Simulation summary

SrCo<sub>3</sub>O<sub>6</sub> in C2/m, No. 12 by r²SCAN+U => calculated least direct gap 1.71 eV
VMoPd<sub>6</sub> in P6<sub>3</sub>/mmc, No. 194 by r2SCAN => density 10.98 g/cm³, cohesive energy 4.49 eV/atom, states at Fermi level 0.696 per eV per atom